single Cu adatom on Ru(0001) with 0.25 ML Zn substituted into the top layer; transition-state theory on RPBE with PBEsol's prefactor (remark: not checked against measurements; the added element's arrangement is assumed); rate per path of hopping in the easiest direction (25 °C): 5.4e+06 s⁻¹; rate per path of hopping in the easiest direction (100 °C): 6.9e+07 s⁻¹; rate per path of hopping in the easiest direction (250 °C): 1.3e+09 s⁻¹; rate per path of hopping in the easiest direction (400 °C): 6.3e+09 s⁻¹
W adatom on Ir(111); transition-state theory on PBEsol with r²SCAN+rVV10's prefactor (remark: the same calculation in r2SCAN+rVV10 missed its lab check on barriers); rate per path of hopping in the easiest direction (25 °C): 9.6 s⁻¹; rate per path of hopping in the easiest direction (100 °C): 2000 s⁻¹; rate per path of hopping in the easiest direction (250 °C): 840000 s⁻¹; rate per path of hopping in the easiest direction (400 °C): 2.4e+07 s⁻¹
single copper adatom on bare TiN(111) ending in Ti; transition-state theory on rev-vdW-DF2 (remark: the same calculation in r2SCAN+rVV10 missed its lab check on barriers; the program warned about an electronic state; only a scale, as the barrier is under 3 kT); rate per path of hopping in the easiest direction (250 °C): 1.2e+11 s⁻¹; rate per path of hopping in the easiest direction (400 °C): 2.2e+11 s⁻¹
single Cu adatom on a pseudomorphic Cu monolayer on Rh(111); transition-state theory on r²SCAN+rVV10 with PBEsol's prefactor (remark: not checked against measurements; the slab's magnetism may be an artefact; the added element's arrangement is assumed); rate per path of hopping in the easiest direction (25 °C): 1e+11 s⁻¹
Ag adatom on Mo(110); transition-state theory on RPBE with r²SCAN+rVV10's prefactor (remark: the same calculation in r2SCAN+rVV10 missed its lab check on barriers; only a scale, as the barrier is under 3 kT); rate per path of hopping in the easiest direction (400 °C): 6.1e+10 s⁻¹
individual Mo adatom on Cu(110) at +1.5% (tensile) in-plane biaxial strain; transition-state theory on PBEsol with r²SCAN+rVV10's prefactor (remark: not checked against measurements; the adatom is metastable, as it's lower once it enters or rearranges the surface); rate per path of hopping in the easiest direction (25 °C): 1.1e+09 s⁻¹; rate per path of hopping in the easiest direction (100 °C): 4.8e+09 s⁻¹; rate per path of hopping in the easiest direction (250 °C): 2.5e+10 s⁻¹; rate per path of hopping in the easiest direction (400 °C): 6.3e+10 s⁻¹
single N adatom on one-layer MoS2; transition-state theory on HSE06//r²SCAN+rVV10 with r²SCAN+rVV10's prefactor (remark: the same calculation in r2SCAN+rVV10 missed its lab check on barriers; the adatom is metastable, as it's lower once it enters or rearranges the surface); rate per path of hopping in the easiest direction (25 °C): 1.1e-08 s⁻¹; rate per path of hopping in the easiest direction (100 °C): 0.00015 s⁻¹; rate per path of hopping in the easiest direction (250 °C): 7.6 s⁻¹; rate per path of hopping in the easiest direction (400 °C): 3100 s⁻¹
single Mo adatom on Ta(110) with 0.25 ML Mg substituted into the top layer; transition-state theory on RPBE with r²SCAN+rVV10's prefactor (remark: not checked against measurements; the adatom is metastable, as it's lower once it enters or rearranges the surface; the added element's arrangement is assumed); rate per path of hopping in the easiest direction (25 °C): 1e-15 s⁻¹; rate per path of hopping in the easiest direction (100 °C): 4.1e-10 s⁻¹; rate per path of hopping in the easiest direction (250 °C): 0.0010 s⁻¹; rate per path of hopping in the easiest direction (400 °C): 3.6 s⁻¹
Si adatom on Ni(111); transition-state theory on RPBE (remark: the same calculation in r2SCAN+rVV10 missed its lab check on barriers); rate per path of hopping in the easiest direction (25 °C): 5.3e+10 s⁻¹; rate per path of hopping in the easiest direction (100 °C): 1.3e+11 s⁻¹
single W adatom on W(110) with a 3:1 W:Cu mixed surface layer; transition-state theory on r²SCAN+rVV10 (remark: not checked against measurements; the added element's arrangement is assumed); rate per path of hopping in the easiest direction (25 °C): 2.7e-08 s⁻¹; rate per path of hopping in the easiest direction (100 °C): 0.00028 s⁻¹; rate per path of hopping in the easiest direction (250 °C): 11 s⁻¹; rate per path of hopping in the easiest direction (400 °C): 3700 s⁻¹
isolated Ru adatom on clean β-Si3N4(0001); transition-state theory on PBEsol with r²SCAN+rVV10's prefactor (remark: the same calculation in r2SCAN+rVV10 missed its lab check on barriers; assumes that the spin changes freely along the path; the surface is metastable, as it has a lower form); rate per path of hopping in the easiest direction (25 °C): 5e-28 s⁻¹; rate per path of hopping in the easiest direction (100 °C): 5.2e-20 s⁻¹; rate per path of hopping in the easiest direction (250 °C): 7.2e-11 s⁻¹; rate per path of hopping in the easiest direction (400 °C): 8.4e-06 s⁻¹
single Co adatom on one-layer MoTe2; transition-state theory on HSE06//r²SCAN+rVV10 with r²SCAN+rVV10's prefactor (remark: the same calculation in r2SCAN+rVV10 missed its lab check on barriers; the adatom is metastable, as it's lower once it enters or rearranges the surface; assumes that the spin changes freely along the path; only a scale, as the barrier is under 3 kT); rate per path of hopping in the easiest direction (250 °C): 1.8e+12 s⁻¹; rate per path of hopping in the easiest direction (400 °C): 2.9e+12 s⁻¹